Calculated properties

amorphous In-Ga-O with In:Ga = 1:1, O atom (of those within 4 Å) whose 1s level changes most at interstitial H (charge -1); r2SCAN ΔSCF (remark: not checked against measurements; a learned potential made the glass; without the cell's charged background, about 0.2 eV higher per unit of positive charge; some sites include a lasting rearrangement of the glass; most sites probably have a lower form); average O 1s chemical shift from the mean oxygen binding energy in the defect-free film (32 sites): -0.18 eV; ΔBE(O 1s) relative to the O mean in the defect-free film (min of 32 sites): -0.78 eV; O 1s binding energy minus its mean over O atoms in the defect-free film, highest of 32 sites: 0.58 eV; site-averaged O 1s CLS in 3-fold gallium coordination (3 sites, site BE minus mean O BE in the defect-free film): 0.23 eV; O 1s core-level binding energy shift relative to the O average in the defect-free film, averaged over the 7 sites bonded to 2 In and 1 Ga: -0.37 eV; O 1s core-level binding energy shift relative to the O average in the defect-free film, averaged over the 4 sites bonded to 2 In and 2 Ga: 0.08 eV
amorphous Ga2O3, O atom (neighbours Ga at 1.88 Å (which has 4 O), Ga at 1.93 Å (4 O), Ga at 1.94 Å (5 O); 2.36 Å from the defect) at an O vacancy (charge 0; the missing O was bonded to 3 Ga; nearest metals Ga at 1.5 Å, Ga at 1.6 Å, Ga at 2.1 Å, Ga at 3.2 Å and Ga at 3.4 Å); r2SCAN ΔSCF (remark: not checked against measurements; a learned potential made the glass); O 1s XPS binding energy shift vs. the mean over O atoms in the defect-free film: 0.20 eV
uncovered (0001) face of titanium, O atom (in C3H7O; bonded to C, and to 3 Ti of the surface) of reacted iPrOH (split into C3H7O (on Ti) and H (on Ti)), coverage 0.84 per nm²; PBEsol ΔSCF on r2SCAN+rVV10 geometries (remark: not checked against measurements; other products may be lower); core-level O 1s binding-energy shift (relative to O bonded to H and C in gaseous iPrOH, after adding the adsorbate-free surface's work function): -1.72 eV
amorphous In-Zn-O with In:Zn = 1:3, O atom (of a hydroxyl; neighbours Zn at 1.91 Å (which has 4 O), In at 2.16 Å (5 O), In at 2.17 Å (6 O); H at 1.073 Å; 1.07 Å from the defect) at interstitial H (charge +1; as a hydroxyl; nearest metals Zn at 2.4 Å, Zn at 2.5 Å, In at 2.6 Å, In at 2.7 Å and In at 2.7 Å); HSE06 ΔSCF on r2SCAN geometries (remark: a learned potential made the glass; without the cell's charged background, about 0.2 eV higher per unit of positive charge); O 1s XPS binding energy shift vs. the mean over O atoms in the defect-free film: 1.02 eV
amorphous Ga-Zn-O with Ga:Zn = 1:2, O atom (neighbours Zn at 1.85 Å (which has 3 O), Zn at 1.94 Å (4 O), Zn at 1.99 Å (5 O), Zn at 2.48 Å (5 O)), defect-free, quenched sample 4; HSE06 ΔSCF on r2SCAN geometries (remark: not checked against measurements; a learned potential made the glass); O 1s XPS binding energy shift vs. the mean over O atoms in the defect-free film: -0.23 eV
hydroxylated m-HfO$_{2}$($\bar{1}$11) with 2.3 terminal OH, 2.3 bridging OH and 2.3 H$_{2}$O per nm², O atom (bonded to O and 2 Hf of the surface) of adsorbed atomic O, coverage 0.76 per nm²; HSE06 ΔSCF on r2SCAN+rVV10 geometries (remark: not checked against measurements; less sure, as electrons probably drifted into a level that the hole pulls down); ΔE$_{B}$(O 1s) relative to O bound to 2 H in H$_{2}$O(g): -2.72 eV
amorphous In-Ga-Zn-O (In:Ga:Zn = 2:3:1), O atom (of a hydroxyl; neighbours Ga at 2.03 Å (which has 5 O), Ga at 2.05 Å (6 O), Ga at 2.28 Å (6 O); H at 0.978 Å; 0.98 Å from the defect) at interstitial H (charge +1; as a hydroxyl; nearest metals Ga at 2.4 Å, Ga at 2.5 Å, In at 2.7 Å, Ga at 2.9 Å and Ga at 3.0 Å); HSE06 ΔSCF on r2SCAN geometries (remark: a learned potential made the glass; without the cell's charged background, about 0.2 eV higher per unit of positive charge); O 1s XPS binding energy shift vs. the mean over O atoms in the defect-free film: 1.30 eV
a-Al$_{2}$O$_{3}$/a-SiO$_{2}$ stack, O atom (bonded to 1 H at 0.96 Å and 1 Si at 1.61 Å with an angle of 117°; bonded to the added H; 1.8 Å into the amorphous SiO2 from the interface) at interstitial H (charge +1; 2.3 Å into the amorphous SiO2 from the interface) in a stack; PBEsol ΔSCF on HSE06 geometries (remark: atoms' shifts narrowly missed their lab check; one small model of the interface; includes a wider rearrangement of the stack); change in the same atom's O 1s binding energy on introducing the defect: 0.66 eV; O 1s core-level shift in the initial-state approximation, with respect to the same atom in the absence of the defect: 0.48 eV; final-state term of ΔE$_{B}$(O 1s) relative to the same atom in the defect-free model: 0.18 eV
α-cristobalite SiO2(101) with 4.9 single silanols per nm², O atom (in Cl3HMoO2; bonded to O and Mo) of the adsorbed product of the step O-MoCl4* + H2O2 → O-MoCl3(OOH)* + HCl (earlier: MoCl5 binds at O-H and loses Cl as HCl), coverage 0.61 per nm²; HSE06 ΔSCF on r2SCAN+rVV10 geometries (remark: not checked against measurements; the product may have lower forms; less sure, as electrons probably drifted into a level that the hole pulls down); ΔBE(O 1s) vs. O bonded to H and O in H$_{2}$O$_{2}$(g): -1.58 eV
a-Al$_{2}$O$_{3}$/a-InGaZn$_{4}$O$_{7}$ stack, O atom (bonded to 1 H at 0.96 Å, 1 Zn at 1.92 Å and 1 In at 2.19 Å; bonded to the added H; 5.9 Å into the amorphous InGaZn4O7 from the interface) at Sn on Zn's site with added H (charge +1; 6.2 Å into the amorphous InGaZn4O7 from the interface) in a stack; r2SCAN ΔSCF on HSE06 geometries (remark: atoms' shifts narrowly missed their lab check; one small model of the interface; includes a wider rearrangement of the stack); change in the same atom's O 1s binding energy on introducing the defect: 2.11 eV
amorphous Al$_{2}$O$_{3}$ capacitor with Mo(110) electrodes and 6.2 excess O atoms per nm², O atom (bonded to 3 Al at 1.76 to 1.94 Å; 2.7 Å from the defect's centre; 3.6 Å into the amorphous Al2O3 from the electrode's outer plane) at interstitial Cl (2.2 Å into the amorphous Al2O3 from the electrode's outer plane) in a stack; PBEsol ΔSCF on r2SCAN geometries (remark: atoms' shifts narrowly missed their lab check; one small model of the interface; the stack has a lower, rebuilt form; includes a wider rearrangement of the stack; the shift's zero is unsure by a few tenths of an eV); E$_{B}$(O 1s) − ⟨E$_{B}$⟩(O 1s in defect-free amorphous Al$_{2}$O$_{3}$, 3–5.5 Å from the metal): -0.50 eV; O 1s binding-energy shift excluding final-state screening, referenced to the average 3 to 5.5 Å from the metal in amorphous Al$_{2}$O$_{3}$ without the defect: -0.55 eV; final-state (screening) contribution to the O 1s binding-energy shift with respect to the mean peak position 3–5.5 Å from the metal in amorphous Al$_{2}$O$_{3}$ without the defect: 0.05 eV
amorphous Ga-Zn-O with Ga:Zn = 2:1, O atom (neighbours Ga at 1.82 Å (which has 4 O), Ga at 1.88 Å (5 O), Zn at 1.97 Å (5 O); 2.64 Å from the defect) at an O vacancy holding one H (charge -1; as H on metal; the missing O was bonded to 2 Ga and 1 Zn; nearest metals Ga at 1.7 Å, Zn at 2.0 Å, Ga at 2.5 Å, Zn at 3.0 Å and Ga at 3.1 Å); r2SCAN ΔSCF (remark: not checked against measurements; a learned potential made the glass; metals trap two of the electrons; without the cell's charged background, about 0.2 eV higher per unit of positive charge); O 1s XPS binding energy shift vs. the mean over O atoms in the defect-free film: -0.49 eV
amorphous In-Ga-Zn-O (In:Ga:Zn = 1:4:1), O atom (of a hydroxyl; neighbours Ga at 2.06 Å (which has 5 O), In at 2.12 Å (5 O); H at 0.993 Å; 0.99 Å from the defect) at interstitial H (charge -1; as a hydroxyl; nearest metals Ga at 2.4 Å, In at 2.4 Å, Ga at 2.5 Å, Zn at 2.6 Å and Ga at 2.7 Å); HSE06 ΔSCF on r2SCAN geometries (remark: a learned potential made the glass; metals trap two of the electrons, and in HSE06 such forms are almost never as stable as charge +1; without the cell's charged background, about 0.2 eV higher per unit of positive charge); O 1s XPS binding energy shift vs. the mean over O atoms in the defect-free film: 0.50 eV
amorphous SiO$_{2}$ sandwiched between TiN(001) electrodes with 1.7 additional O atoms/nm², O atom (bonded to 2 Si at 1.61 to 1.66 Å with an angle of 138°; 2.4 Å from the defect's centre; 3.7 Å into the amorphous SiO2 from the electrode's outer plane) at an O vacancy (1.9 Å into the amorphous SiO2 from the electrode's outer plane) in a stack; r2SCAN ΔSCF (remark: atoms' shifts narrowly missed their lab check; one small model of the interface); change in the same atom's O 1s binding energy on introducing the defect: -0.83 eV
a-HfO$_{2}$/a-In$_{3}$GaZn$_{2}$O$_{8}$ stack, O atom (bonded to 3 Hf at 2.06 to 2.18 Å; 2.5 Å from the defect's centre; 0.8 Å into the amorphous HfO2 from the interface) at N on O's site with added H (charge 0; 0.9 Å into the amorphous In3GaZn2O8 from the interface) in a stack; PBEsol ΔSCF on HSE06 geometries (remark: atoms' shifts narrowly missed their lab check; one small model of the interface); O 1s core-level shift with respect to the mean binding energy in the interior of a-HfO$_{2}$ without the defect: 0.06 eV; O 1s binding energy shift due to initial-state effects, relative to the line averaged over the interior of the amorphous HfO$_{2}$ before the defect is introduced: 0.15 eV; core-hole screening part of the oxygen 1s XPS peak shift from the mean position inside the defect-free amorphous HfO$_{2}$ layer: -0.09 eV
amorphous In-Ga-Zn oxide (In:Ga:Zn = 5:1:6), O atom (of a hydroxyl; neighbours Zn at 1.98 Å (which has 4 O), Zn at 2.15 Å (4 O), In at 2.16 Å (5 O); H at 0.979 Å; 0.98 Å from the defect) at interstitial H (charge -1; as a hydroxyl; nearest metals Zn at 2.3 Å, Zn at 2.4 Å, Zn at 2.5 Å, In at 2.9 Å and Zn at 2.9 Å); r2SCAN ΔSCF (remark: a learned potential made the glass; it may ionize in a larger cell; metals trap two of the electrons, and in HSE06 such forms are almost never as stable as charge +1; includes a lasting rearrangement of the glass; without the cell's charged background, about 0.2 eV higher per unit of positive charge); O 1s XPS binding energy shift vs. the mean over O atoms in the defect-free film: 1.20 eV
hydroxylated bixbyite Y2O3(111), with 3.1 bridging OH per nm², O atom (in CHO2; bonded to C, and to Y of the surface) of reacted HCOOH (split into CHO2 (on Y) and H (on O)), coverage 0.52 per nm²; PBEsol ΔSCF on r2SCAN+rVV10 geometries (remark: not checked against measurements; other products may be lower); O 1s binding energy shift relative to O bonded to C in gas-phase HCOOH: -2.64 eV
rutile TiO$_{2}$ in P4$_{2}$/mnm, No. 136, Ta atom occupying a Ti lattice site, charge +1, atom: O with 1 Ta at 1.97 Å and 2 Ti at 2.00 Å, 2.0 Å from the defect; HSE06 ΔSCF on r2SCAN geometries (remark: such values missed their lab check); O 1s core-level shift relative to the perfect crystal: 0.26 eV
Hf1 O4 Si1 in I4$_{1}$/amd, No. 141, Y-P pair (Y$_\text{Hf}$–P$_\text{Si}$), charge 0, atom: O with 1 P at 1.53 Å, 1 Hf at 2.21 Å and 1 Y at 2.43 Å, 1.5 Å from the defect; r2SCAN ΔSCF (remark: such values missed their lab check); O 1s core-level shift relative to the perfect crystal: 0.92 eV; initial-state component of the oxygen 1s XPS chemical shift, referenced to the defect-free host: 0.68 eV; final-state term of the O 1s CLS (referenced to the defect-free bulk): 0.24 eV
amorphous In-Zn-O with In:Zn = 2:1, O atom (neighbours In at 2.07 Å (which has 5 O), In at 2.21 Å (5 O), In at 2.26 Å (6 O), In at 2.28 Å (6 O); 2.63 Å from the defect) at interstitial H (charge -1; as H on metal; nearest metals In at 1.8 Å, In at 1.9 Å, Zn at 2.9 Å, In at 3.0 Å and In at 3.2 Å); LAK ΔSCF on r2SCAN geometries (remark: not checked against measurements; a learned potential made the glass; usually not the lowest form at this charge; without the cell's charged background, about 0.2 eV higher per unit of positive charge); O 1s XPS binding energy shift vs. the mean over O atoms in the defect-free film: -0.17 eV
a-HfO$_{2}$ on monolayer WS$_{2}$, O atom (bonded to 2 Hf at 1.92 to 1.98 Å with an angle of 116°; 2.4 Å from the defect's centre; 1.2 Å into the amorphous HfO2 from the interface) at an O vacancy (charge +1; spin moment 1 μB; 3.2 Å into the amorphous HfO2 from the interface) in a stack; PBEsol ΔSCF on HSE06+D3(BJ) geometries (remark: atoms' shifts narrowly missed their lab check; one small model of the interface; the mean of any spin-split line); O 1s core-level shift with respect to the mean binding energy in the interior of a-HfO$_{2}$ without the defect: -0.44 eV
bixbyite In2O3 in Ia-3, Ti on In's site next to interstitial O, charge +1, on the In site with 6 O at 2.13 to 2.23 Å, atom: O with 1 O at 1.47 Å, 1 Ti at 2.02 Å and 2 In at 2.21 to 2.33 Å, bonded to the defect's own O; HSE06 ΔSCF on r2SCAN geometries (remark: such values missed their lab check); O 1s core-level shift relative to the perfect crystal: 3.04 eV
m-ZrO$_{2}$, vacancy-Si pair (V$_\text{O}$–Si$_\text{Zr}$), charge 0, on the O site with 3 Zr at 2.05 to 2.16 Å, atom: O with 1 Si at 1.69 Å and 2 Zr at 2.14 to 2.22 Å, 1.7 Å from the defect; r2SCAN ΔSCF (remark: such values missed their lab check); O 1s XPS chemical shift vs. the equivalent site in the defect-free crystal: 0.54 eV; O 1s binding energy minus its site-averaged value in the defect-free lattice: 0.31 eV; initial-state component of the oxygen 1s XPS chemical shift, referenced to the same crystallographic site in the defect-free host: 0.30 eV; screening contribution to the O 1s binding-energy shift with respect to the corresponding site in the pristine crystal: 0.24 eV
amorphous In-Ga-Zn-O (In:Ga:Zn = 3:1:2), O atom (of a hydroxyl; neighbours Zn at 1.89 Å (which has 4 O), Zn at 1.97 Å (5 O); H at 0.968 Å; 0.97 Å from the defect) at interstitial H (charge -1; as a hydroxyl; nearest metals Zn at 2.4 Å, Zn at 2.5 Å, Ga at 2.9 Å, Ga at 3.2 Å and In at 3.3 Å); HSE06 ΔSCF on r2SCAN geometries (remark: a learned potential made the glass; it may ionize in a larger cell; metals trap two of the electrons, and in HSE06 such forms are almost never as stable as charge +1; includes a lasting rearrangement of the glass; without the cell's charged background, about 0.2 eV higher per unit of positive charge); O 1s XPS binding energy shift vs. the mean over O atoms in the defect-free film: 1.16 eV